{"compound": "Cu", "space_group": "Fm-3m", "system": "B-S pair (interstitial B and S on Cu's site), 108-site supercell", "method": "RPBE on rescaled r2SCAN geometries", "remark": "not checked against measurements; the lone B has another site of nearly the same energy; only an order of magnitude, with no vibrational entropy", "log10 of the equilibrium pairing constant (the pairs' concentration over the product of the lone atoms', all per host atom, in dilute solution at 100 °C)": 7.0, "log10 of the equilibrium pairing constant (the pairs' concentration over the product of the lone atoms', all per host atom, in dilute solution at 400 °C)": 4.2}
{"compound": "cubic iridium (Ir)", "space_group": "Fm-3m", "system": "Cu_Ir-C_i pair, 108-atom host supercell", "method": "RPBE on rescaled r2SCAN geometries", "remark": "not checked against measurements; only an order of magnitude, with no vibrational entropy", "log10 of the equilibrium pairing constant (the pairs' concentration over the product of the lone atoms', all per host atom, in dilute solution at 100 °C)": 5.4, "log10 of the equilibrium pairing constant (the pairs' concentration over the product of the lone atoms', all per host atom, in dilute solution at 400 °C)": 3.4}
{"compound": "Al", "space_group": "Fm-3m", "system": "Si-O pair (Si on Al's site and interstitial O), 108-site supercell", "method": "r²SCAN", "remark": "not checked against measurements; may not be converged with the k-mesh; only an order of magnitude, with no vibrational entropy", "log10 of the equilibrium pairing constant (the pairs' concentration over the product of the lone atoms', all per host atom, in dilute solution at 100 °C)": 1.6, "log10 of the equilibrium pairing constant (the pairs' concentration over the product of the lone atoms', all per host atom, in dilute solution at 400 °C)": 1.4}